Task: estimate the DFT (LDA) result for Ti₂Ag in I4/mmm (with the lattice vectors of Zr₂Ag).
Answer: mean Fermi speed 3.032 10⁵ m/s

Q: What does DFT-PBE give for geversite (platinum diantimonide) (remark: doubtful)?
A: The average DOS within approximately ±0.4 eV of the Fermi level is 0.176 states/eV per atom.